Calculated properties

Within DFT (PBEsol), γ′-Fe3PtN is found to have an incompressibility of 242 GPa.

Within HSE06 hybrid DFT, V_Be× in BeCd3S2Te2 (space group #160) (supercell of 32 atoms) is found to have a calculated largest gap near E_F of 0.481 eV, a calculated HOMO-LUMO gap of 0.000 eV and a largest local magnetic moment (spin contribution) of 0.260 μB.

Within r2SCAN meta-GGA, B_C (next to 3 Ta and 3 V) in TaNbVC2 (space group #160) (1 out of 14) is found to have a DOS within ~0.4 eV of E_F of 0.394 states/eV per atom.

The (100) face of ScNiSn (space group #62) (slab thickness = 9.9 Å) was studied in HSE12, where its E_vac − E_F equals 4.40 eV.

Within HSE03, Cu2MnGaSe4 (space group #121) is found to have a largest local magnetic moment (spin contribution) of 4.291 μB.

Within r2SCAN meta-GGA, Cu2ZnIn2SeS4 (space group #8) is found to have a heat of formation of -0.69 eV atom⁻¹.

H_i× in TaRhCu4 (space group #216) (supercell of 24 atoms) was studied in HSE06 hybrid DFT, where its DOS within ~0.4 eV of E_F equals 0.265 states/eV per atom.

V_Ga× (site 1 of 3) in ordered Ga0.375Al0.625P (space group #160) (supercell size: 48 atoms, reference: pure elements) was studied in MACE-MPA-0 (machine-learned potential), where its defect formation energy equals 3.15 eV.

BaLaAl2Ge2 (space group #164) was studied in OFR2, where its DOS within ~0.4 eV of E_F equals 0.453 states/eV per atom.

CaRu2O6 (space group P-31m) was studied in r2SCAN meta-GGA (remark: doubtful: it includes the strain energy of another functional's geometry), where its heat of formation equals -1.60 eV atom⁻¹.

C_Zn× in Mn3ZnC2 (space group #194) (supercell size: 48 atoms, reference: pure elements) was studied in MACE-MPA-0 (machine-learned potential), where its defect formation energy equals 2.82 eV.

Rh substituting for Cu (site 2 of 2) in Cu3SbS4 (space group Pmn21) (1 in 12) was studied in r2SCAN meta-GGA (remark: doubtful: the average over energy may be far from the value at the Fermi level itself, and can even change the other way), where its DOS within ~0.4 eV of E_F equals 0.361 states/eV per atom.

Within r2SCAN meta-GGA, the (100) face of CaNiCN (space group #129) (slab thickness = 8.6 Å) is found to have a γ_surf of 1.53 J/m2.

Within MS-B86bl, IrCu (space group #12) (remark: doubtful: it includes the strain energy of another functional's geometry) is found to have a heat of formation of 0.18 eV atom⁻¹.

O_i× in Ba3Ti2PbO9 (space group #38) (supercell of 30 atoms) was studied in HISS, where its calculated largest gap near E_F equals 2.895 eV and its calculated HOMO-LUMO gap equals 2.895 eV.

Within r2SCAN meta-GGA, Pd substituting for Ni (site 2 of 2) in Ni6InSn (space group P-6m2) (1 in 18) is found to have a substitutional energy of -0.25 eV.